compound	symmetry	method	shear modulus [GPa]	Young's modulus [GPa]
Ti4Ta2Ge5	Ibam	DFT (r2SCAN)	94	235